First-principles data

With hybrid DFT (HSE06), we obtain for Pb5Ge3Si2 (R3m) (on the lattice of Sn5Ge3Si2) a calculated band gap Eg of 0.0 eV. Calculations on AgCuLa2 (Amm2) with r²SCAN+D3(BJ)-ATM+SOC yield a calculated band gap Eg of 0.0 eV.